formula	space group	system	functional	result
Ta2RuCo2Ni3	Amm2	-	r2SCAN	Poisson's ratio (Hill average) 0.283; longitudinal speed of sound in a polycrystal 5.663 km/s; transverse speed of sound in a polycrystal 3.116 km/s; elastic Debye temperature 446.1 K
orthorhombic zirconium molybdenum germanide (ZrMoGe)	Pnma, #62	(100) slab, t_film = 3.5 Å	PBEsol	surface energy 2.59 J/m²
Mg5YAg6	P2/m	-	PET-OMAD-S (machine-learned potential)	formation energy -0.24 eV per atom
(001) orthorhombic intermetallic ScAg2Zn surface	Cmcm, #63	t_film = 4.6 Å	LDA	work function 4.00 eV